{"formula": "Na3Fr2I2Br3", "sg": "#12", "xc": "hybrid DFT (HSE06)", "lowest optical phonon at the zone centre (negative if imaginary) [cm⁻¹]": 25.85}
{"formula": "CaGa2Se4", "sg": "P-42m", "xc": "HISS", "lowest optical phonon at the zone centre (negative if imaginary) [cm⁻¹]": 68.38}
{"formula": "HgNa2SiS4", "sg": "#121", "case": "uniaxial strain ε = -1.5% along [110]", "xc": "DFT-PBEsol", "lowest optical phonon at the zone centre (negative if imaginary) [cm⁻¹]": 42.35}
{"formula": "LiHSe", "sg": "#9", "case": "uniaxial strain ε = -1.6% along [001]", "xc": "DFT-PBEsol", "lowest optical phonon at the zone centre (negative if imaginary) [cm⁻¹]": 75.08}
{"formula": "YNa2CsCl6", "sg": "#146", "xc": "DFT-PBEsol", "lowest optical phonon at the zone centre (negative if imaginary) [cm⁻¹]": 37.09, "mean electronic relative permittivity": 2.703, "long-wavelength refractive index (mean over directions)": 1.644, "birefringence (extraordinary less ordinary index)": -0.006}
{"formula": "MgAs2", "sg": "#98", "xc": "DFT (r2SCAN)", "lowest optical phonon at the zone centre (negative if imaginary) [cm⁻¹]": 84.87, "mean lattice thermal conductivity at 300 K [W/(m K)]": 6.910, "lattice thermal conductivity across the c axis at 300 K [W/(m K)]": 5.961, "lattice thermal conductivity along the c axis at 300 K [W/(m K)]": 8.808, "mean lattice thermal conductivity at 300 K with a single isotope of each element [W/(m K)]": 6.975}
{"formula": "1T-MoTe2", "case": "lattice parameters set to VTe2 values", "xc": "r2SCAN+rVV10", "lowest optical phonon at the zone centre (negative if imaginary) [cm⁻¹]": 116.8}
{"formula": "LuNi4Au", "sg": "F-43m", "case": "on the lattice of HfNi4Au", "xc": "hybrid DFT (HSE06)", "lowest optical phonon at the zone centre (negative if imaginary) [cm⁻¹]": 122.9}
{"formula": "Ba2SrRuS6", "sg": "I4/m", "xc": "DFT (r2SCAN)", "lowest optical phonon at the zone centre (negative if imaginary) [cm⁻¹]": -97.26}
{"formula": "half-Heusler BiRhTi", "xc": "vdW-DF3-opt2", "lowest optical phonon at the zone centre (negative if imaginary) [cm⁻¹]": 179.1}
{"formula": "Ca2RbCl5", "sg": "#71", "case": "under 1.5 GPa pressure", "xc": "r2SCAN+D3(BJ)", "lowest optical phonon at the zone centre (negative if imaginary) [cm⁻¹]": 62.27, "mean electronic relative permittivity": 2.855, "long-wavelength refractive index (mean over directions)": 1.690}
{"formula": "K2NiF4-type MgRb2F4", "sg": "#139", "case": "+3% uniaxial deformation along [100], cell otherwise fixed", "xc": "MACE-MPA-0 (machine-learned potential)", "lowest optical phonon at the zone centre (negative if imaginary) [cm⁻¹]": 72.13}
{"formula": "AuI", "sg": "#67", "xc": "r2SCAN+D3(BJ)", "lowest optical phonon at the zone centre (negative if imaginary) [cm⁻¹]": 30.00}
{"formula": "Ag2RhTi", "sg": "#139", "case": "under 4.5 GPa pressure", "xc": "rev-vdW-DF2", "lowest optical phonon at the zone centre (negative if imaginary) [cm⁻¹]": 89.97}
{"formula": "LaRa2SbO6", "sg": "#148", "case": "uniaxial strain ε = -1.5% along [11-20]", "xc": "DFT-PBEsol", "lowest optical phonon at the zone centre (negative if imaginary) [cm⁻¹]": -26.91, "mean electronic relative permittivity": 4.477, "long-wavelength refractive index (mean over directions)": 2.116}
{"formula": "Cu8Ru", "sg": "#139", "case": "under 3 GPa pressure", "xc": "DFT (r2SCAN)", "lowest optical phonon at the zone centre (negative if imaginary) [cm⁻¹]": 145.7}